Within transition-state theory on r2SCAN+rVV10 (no better than guessing on published processes), the initial uptake of tetraisopropoxohafnium with no inhibitor on amorphous Si3N4 with 4.3 NH2 and 4.3 NH per 100 Å² versus amorphous SiO2 with 4.1 OH per 100 Å² (precursor partial pressure 10 Pa) (remark: this method missed its lab check on sticking probabilities; first steps on ideal surfaces, not a film's selectivity; one patch of a glass that a learned potential made; the slab has a lower form; this approach missed its lab check on selectivity) is found to have a log10 of the relative uptake rate, Si3N4 vs. SiO2, at 150 °C of 0.0, a log10 of the relative uptake rate, Si3N4 vs. SiO2, at 250 °C of 0.0 and a log10 of the relative uptake rate, Si3N4 vs. SiO2, at 350 °C of -0.5.